First-principles data

Q: What does revPBE+D3(BJ) give for beta-tin nitride (-2% biaxial strain parallel to (0001))?
A: The volume per atom is 16.7 Å^3/atom.

Q: What does WC give for ZnSiPAs in R3m?
A: The DOS near EF (about ±0.2 eV) is 0.261 states/eV per atom and the Fermi-surface average of vF is 4.154 10⁵ m/s.